First-principles data

[r2SCAN] tetragonal Li1 Pt2 Sc2 [No. 127]: incompressibility = 102 GPa
[anisotropic Eliashberg theory in r2SCAN] monoclinic C3 V2 Zr2 [No. 12]: anisotropic Eliashberg T_c (r2SCAN) = 0.7 K
[r2SCAN] orthorhombic As3 K1 Pd5 [No. 63]: r2SCAN plasma frequency = 2.67 eV, r2SCAN resistivity of a square wire of width 8 nm at room temperature = 93.8 uOhm cm, phonon-limited resistivity at 77 K from the Ziman formula (r2SCAN) = 14.96 uOhm cm, electron transport lifetime τ_tr at room temperature (Drude model, r2SCAN) = 8.7 fs, r2SCAN relative temperature coefficient of the electron-phonon resistivity, d(ln ρ)/dT, at room temperature = 0.350 % per K, resistivity ratio of the least conductive to the most conductive direction at the r2SCAN level = 1.17
[r2SCAN+U] orthorhombic Li1 Mn1 Ni1 O4 [No. 74]: calculated minimum direct band gap = 0.80 eV